Calculated properties

Compound  Space group  Functional  Remark  Result
LuNi₃B₂  P6/mmm, hexagonal  DFT (r2SCAN)  -  formation energy -0.50 eV/atom
Mg₂PaN₃  C2/m, monoclinic  DFT (r2SCAN)  -  shear modulus 68 GPa; Young's modulus 176 GPa
Ni₈Cu₃ZnGa₂Ge₅(001) slab  Amm2, orthorhombic  DFT (r2SCAN)  on the Ga side of (001), next to Ni  barrier to splitting adsorbed H2 in r2SCAN 0.09 eV; transition-state energy for splitting H2 in r2SCAN -0.25 eV; energy of H2's fragments side by side in r2SCAN -0.42 eV
LaCu₃Rh₄O₁₂  Im-3, cubic  DFT (r2SCAN)  -  volume 10.3 Å³/atom